Compound  Space group  System  Functional  Remark  Result
alpha-cristobalite SiO$_{2}$ (101) surface, single silanol coverage 4.9 /nm²  -  reaction O-Hf(NEtMe)3* + glycol → O-Hf(NEtMe)2(OCH2CH2OH)* + HNEtMe (co-reactant's ligand exchange; following O-H* + Hf(NEtMe)4 → O-Hf(NEtMe)3* + HNEtMe; the grafted Hf is bonded to one O and one OH of the surface), 1.63 nm² surface cell  HSE06-D3(BJ)//r2SCAN+rVV10  not checked against measurements  adsorption energy before reaction (negative if bound) -0.99 eV; reaction energy (from the separated reactants to the separated products) -0.87 eV; reaction energy (from the separated reactants to the separated products, at the best site found) -1.27 eV; reaction energy (from the separated reactants to the adsorbed products, before desorption) -1.81 eV; desorption energy of the gaseous product 0.94 eV
amorphous indium gallium zinc oxide with an atomic ratio of In:Ga:Zn = 1:1:2  -  O atom (neighbours Ga at 1.88 Å (which has 4 O), In at 2.09 Å (6 O), In at 2.16 Å (5 O); 2.43 Å from the defect) at interstitial H (charge -1; as H on metal; nearest metals Ga at 1.6 Å, Ga at 2.4 Å, In at 2.4 Å, Zn at 2.5 Å and Zn at 3.2 Å)  HSE06 on r2SCAN geometries  such values missed their lab check; a learned potential made the glass; usually not the lowest form at this charge  quadrupole coupling C_Q of ¹⁷O 3.51 MHz; field-gradient asymmetry η 0.43
gas-phase dissociative electron attachment e⁻ + Zr(NMe2)(OH)3 → Zr(OH)3⁻ + NMe2  -  -  PBE0-D3(BJ)//ωB97X-D3(BJ)  not checked against measurements  thermochemical threshold energy at 0 K 3.34 eV
wurtzite GaN  P63mc  S on N's site next to interstitial H, charge 0  r²SCAN  such values missed their lab check  initial-state N 1s binding-energy shift from the perfect crystal (mean over 2 atoms 2.0 Å from the defect's centre, the lower in value of 2 sorts there) -0.36 eV; initial-state N 1s binding-energy shift from the perfect crystal (one atom 2.0 Å from the defect's centre, the higher in value of 2 sorts there) -0.17 eV; initial-state N 1s binding-energy shift from the perfect crystal (one atom 3.7 Å from the defect's centre, the lower in value of 2 sorts there) -0.37 eV; initial-state N 1s binding-energy shift from the perfect crystal (mean over 2 atoms 3.7 Å from the defect's centre, the higher in value of 2 sorts there) -0.20 eV
Al adatom on the CuAl(11$\bar{1}$) surface terminated by Al atoms (bulk space group C2/m)  -  most favorable surface distortion found within the unreconstructed surface's cell, bulk β = 125°  r²SCAN  not checked against measurements; its lowest form is Al vacancy plus 2 × Al adatom; a lower form of the defect may exist; this form of the face wouldn't be stable in equilibrium; the path runs obliquely to this direction  Vineyard attempt frequency (across [1-10]) 160 THz; magnitude of the saddle's imaginary frequency (across [1-10]) 2.6 THz
ferroelectric orthorhombic hafnium dioxide  -  oxygen vacancy, 4-fold Hf-coordinated O site, mean distance 2.18 Å, total magnetic moment 0 μB for q = +2 and 1 μB for q = +1, metastable configuration for q = +1  HISS  -  mass-weighted displacement ΔQ between the charge states (+2/+1) 5.25 amu^½ Å; largest displacement of an atom between the charge states (+2/+1) 0.29 Å
aqueous complex formation ([Pt(H$_{2}$O)$_{4}$]^2+ + C$_{2}$O$_{4}$^2- = [Pt(C$_{2}$O$_{4}$)(H$_{2}$O)$_{2}$] + 2 H$_{2}$O)  -  ligand, in any protonation state: oxalate  ωB97M-V/C-PCM//B3LYP-D4 with no outer waters  the same calculation in ωB97M-V/SMD missed its lab check  log10 of the binding constant at 25 °C 36.4
hafnium zirconate (HfZrO$_{4}$)  Pc  nitrogen interstitial, polar orthorhombic phase, Hf and Zr in alternate (001) planes, charge +2, spin 1/2, about C1 symmetry, nucleus: Zr with 6 O at 2.06 to 2.25 Å and 1 N at 2.16 Å, 2.16 Å from the atom with the most spin  DD-PBE0 on HSE06 geometries  -  quadrupole coupling eQVzz/h of ⁹¹Zr -40.0 MHz; net spin on the atom (in its Voronoi cell) -0.003 electrons